{"formula": "TiHfO4(100) surface", "sg": "I-4m2", "case": "film thickness 3.9 Å", "xc": "rSCAN", "remark": "doubtful: it includes the strain energy of another functional's geometry", "surface energy σ [J/m^2]": 0.85}
{"formula": "GeSiO4", "sg": "I41md", "case": "(110) surface, 4.3 Å film", "xc": "GGA-PBE", "remark": "doubtful: it includes the strain energy of another functional's geometry", "surface energy σ [J/m^2]": 0.76}
{"formula": "Ir3Ge7-type Mo3Sb7", "case": "Sb-site Cd (CdSb) (7-fold site), 7.14% Cd substitution", "xc": "r²SCAN", "remark": "doubtful: the average over energy may be far from the value at the Fermi level itself, and can even change the other way", "density of states within about 0.4 eV of the Fermi energy [states/eV per atom]": 0.559}
{"formula": "AlTi2C MAX phase", "sg": "P6_3/mmc", "case": "C-site B (BC), on 1 of 8 sublattice sites", "xc": "GGA-PBEsol", "density of states within about 0.4 eV of the Fermi energy [states/eV per atom]": 0.419}
{"formula": "CoFeSi4", "sg": "R-3m", "xc": "LDA", "density of states within about 0.2 eV of the Fermi energy [states/eV per atom]": 0.601}
{"formula": "AlB2-type YB2(11-20) surface", "case": "film thickness 11.5 Å", "xc": "GGA-PBEsol", "surface energy σ [J/m^2]": 2.27}
{"formula": "Zn2CdS3", "sg": "P3m1", "case": "Cd-site Sb (SbCd), on 1 of 4 sublattice sites", "xc": "rSCAN", "remark": "doubtful: it includes the strain energy of another functional's geometry", "substitution energy E_sub [eV]": 3.19}
{"formula": "Mo2SSe2Te", "sg": "P3m1", "case": "neutral Te-on-Mo antisite defect (TeMo) (next to 3 S and 3 Se), 24-atom supercell, referenced to the pure elements", "xc": "LDA", "remark": "doubtful: it includes the strain energy of another functional's geometry", "formation energy E_f [eV]": 4.89}
{"formula": "In2Te5", "sg": "Cmc2_1", "xc": "PBEsol+D3", "calculated VBM–CBM gap [eV]": 0.73}
{"formula": "Y2Ca2CAs2(11-20) surface", "sg": "P-6m2", "case": "film thickness 8.3 Å", "xc": "LDA", "E_vac − E_F [eV]": 3.32}
{"formula": "Al3Ir2Mn3", "sg": "P-6m2", "xc": "GGA-PBE", "remark": "doubtful: the average over energy may be far from the value at the Fermi level itself, and can even change the other way", "spin polarization near the Fermi level [%]": -15.15}
{"formula": "InAlGa2Y2N6", "sg": "P1", "case": "neutral Y vacancy (VY) (site 1 of 2), 36-site supercell", "xc": "GGA-PBE", "average outward relaxation of the first-neighbor shell around the defect [Å]": 0.188, "greatest distance moved by any host atom [Å]": 0.300}
{"formula": "ZrHf3O8", "sg": "Pmm2", "case": "O-site N (NO) (site 6 of 6), on 1 of 16 sublattice sites", "xc": "SevenNet-0 (machine-learned potential)", "substitution energy E_sub [eV]": 5.13}
{"formula": "Sn2Pb2I3Br5", "case": "two-dimensional structure", "xc": "GGA-PBE", "remark": "doubtful: the cells may differ in a second way, such as a distortion that only some of them made, so their differences needn't come from the stated change", "E_vac − E_CBM [eV]": 4.17}
{"formula": "B2 AlNi(110) surface", "sg": "Pm-3m", "case": "film thickness 12.1 Å", "xc": "r²SCAN", "surface energy σ [J/m^2]": 1.75}
{"formula": "wurtzite CdSe", "sg": "P63mc", "case": "neutral H interstitial, 36-atom cell, Se-rich", "xc": "LDA", "remark": "doubtful: it includes the strain energy of another functional's geometry", "formation energy E_f [eV]": 1.41}